DFT results

crystal; symmetry; method; result
Na4Ce3PaTe8; R-3m; r2SCAN+rVV10; "d_NN(Pa–Te) 3.16 Å; d_NN(Ce–Te) 3.20 Å; d_NN(Na–Te) 3.23 Å"
Rb2CuPu3O12; P-1; DFT (r2SCAN); atomic volume 17.1 A^3/atom